When Re2CoB2 in P4/mbm is calculated with r2SCAN, the density of states within about 0.2 eV of the Fermi level is 0.604 states/eV per atom.